{"formula": "Ta2O5", "sg": "C2/m", "xc": "r²SCAN + SOC", "valence spin splitting [meV]": 0.00, "valence spin splitting coefficient α [eV Å]": 0.00, "conduction spin splitting [meV]": 0.00, "conduction spin splitting coefficient α [eV Å]": 0.00}